DFT results

| Compound | Case | Theory | Remark | Result |
|---|---|---|---|---|
| polar orthorhombic (Pca21) Hf$_{0.5}$Zr$_{0.5}$O$_2$ with Ce on 18.8% of the cation sites | stress-free, one quasi-random Hf13Zr13Ce6O64 cell, lowest unconstrained path found for polarization reversal in 32 formula units | r2SCAN | not checked against measurements | energy barrier to polarisation reversal, ΔE$_b$ 19.7 meV per formula unit |
| the reaction AlCl4* → AlCl3* + Cl* on Al-terminated RuAl(100) | - | r²SCAN+rVV10//rev-vdW-DF2 | this method puts whole depositions too far uphill | reaction energy with each species adsorbed separately 0.11 eV |
| SiHBr2 adsorbed on Si-terminated Mo3Si(110) | - | RPBE//rev-vdW-DF2 | the same calculation in rev-vdW-DF2 missed its lab check | formation energy w.r.t. HBr(g) + SiH$_4$(g) + H$_2$(g) -1.91 eV |
| gas-phase dissociative ionization e⁻ + AlCl2(NEtMe) → AlCl(NEtMe) + Cl⁺ + 2 e⁻ | - | ωB97M-V//ωB97X-D3(BJ) | not checked against measurements | thermodynamic threshold (T = 0 K) 18.19 eV |
| Si$_{0.5}$Ge$_{0.5}$(100)-(2×1) with one H per dimer atom | etch step (*Ge)SiF3 + HF(g) → *GeH + SiF4(g) (HF breaking the last Si-Ge back bond; once the site has reacted with 2 HF), at a site where one Si atom starts bonded to F at 1.58, F at 1.59, F at 1.59, Ge at 2.37 Å, 1.22 nm² cell | ωB97M-V//r²SCAN+rVV10 | not checked against measurements; one random arrangement of the alloy | pre-reaction adsorption energy, negative for a bound state -0.26 eV; ΔE$_r$ from isolated reactants to desorbed products -1.29 eV; reaction energy before product desorption, relative to the separated reactants -1.60 eV; ΔE$_{des}$ of the gaseous product 0.30 eV |
| amorphous gallium zinc oxide with an atomic Ga:Zn ratio of 1:5 | Zn atom (bonded to 5 O; 3.57 Å from the defect) at an O vacancy holding one H (charge +1; as H on metal; the missing O was bonded to 4 Zn; nearest metals Zn at 1.7 Å, Zn at 2.1 Å, Zn at 2.7 Å, Zn at 2.7 Å and Ga at 3.2 Å) | r2SCAN | not checked against measurements; a learned potential made the glass; without the cell's charged background, about 0.2 eV higher per unit of positive charge; with the core hole its sign may differ | initial-state zinc 1s core-electron binding energy minus its mean value in the film without defects -0.21 eV; initial-state contribution to the Zn 1s binding energy shift, referenced to the same atom with no defect present -0.08 eV |
| a free-standing (101) film of 12 cation layers cut from non-polar orthorhombic (Pbcn) ZrO2 | indexed on a 5.0 × 5.6 × 5.2 Å cell, bare | r²SCAN+rVV10 | not checked against measurements; the Pbcn crystal isn't quite a minimum; the film left that phase as it relaxed, and what it became depends on the search | effective co-ordination number of cation layer 1, counting inwards from each face and averaging the two 5.5; effective co-ordination number of cation layer 2, counting inwards from each face and averaging the two 6.3; effective co-ordination number of cation layer 3, counting inwards from each face and averaging the two 6.0; effective co-ordination number of cation layer 4, counting inwards from each face and averaging the two 6.1; effective co-ordination number of cation layer 5, counting inwards from each face and averaging the two 6.0; effective co-ordination number of cation layer 6, counting inwards from each face and averaging the two 6.0 |
| hydroxylated monoclinic HfO2(-111), with 2.3 terminal OH and 2.3 bridging OH per nm² | band of the Si-O stretch of O bonded to Hf and Si (mixed with the skeletal bend at Si bonded to three C and O; bend of OH bonded to two Hf; one mode per cell) at the reacting site after the step O-H* + SiMe3Cl → O-SiMe3* + HCl, 1.3 nm² cell | rev-vdW-DF2 | such values missed their lab check in r2SCAN+rVV10; the product may have lower forms | vibrational frequency in the harmonic approximation 919 cm-1 |
| bare Pd(111) | C atom (in C2H6N; bonded to 3 H and N; one of 2 alike) of the adsorbed product of the step SiMe3(NMe2) → SiMe3* + NMe2*, coverage 0.95 per nm² | r²SCAN on r²SCAN+rVV10 geometries | the product may have lower forms | ground-state partial charge on C from Bader analysis 0.35 e; net Bader charge of the core-ionized carbon atom, core-hole charge included -0.75 e; ΔN$_{Bader}$ of the adsorbate (core-hole state minus ground state, overestimates charge transfer) 0.60 |
| V_O filled by one H in amorphous In-Ga-O, In:Ga = 3:1 | mean over 3 sites with 4 In around the site, Fermi level at the conduction band minimum, against ½O2 and ½H2 | HSE06 | a learned potential made the glass; not checked against measurements; some of its traps are shallow in r2SCAN, and may ionise in a larger cell | ΔE$_f$ (charge -1) 5.07 eV |
| hydrogen loss from EtCp on Rh(111) (EtCp_ad → cyclo[C(CHCH$_3$)CHCHCHCH]_ad + H_ad) | - | harmonic transition-state theory on rev-vdW-DF2 | this method missed its lab check on barriers | 200 °C forward rate constant, log10(k/s⁻¹) 10.3; 300 °C forward rate constant, log10(k/s⁻¹) 10.8; 400 °C forward rate constant, log10(k/s⁻¹) 11.2; lg(k$_{rev}$/s⁻¹) at 300 °C, site-normalised, unit coverages 6.1 |
| aluminum nitride | germanium atom occupying an aluminum lattice site, charge +1, no free-carrier scattering, 1e20 defects/cm³, averaged over directions | HSE06 (partly with r²SCAN force constants) + T-matrix and Boltzmann transport | the same calculation in r2SCAN missed its lab check on dopants that give free carriers; the defect's scattering is probably a little low | relative decrease in lattice thermal conductivity κ$_L$ at 300 K 44 %; thermal resistivity increment ΔW (300 K) 2.3 m K/kW |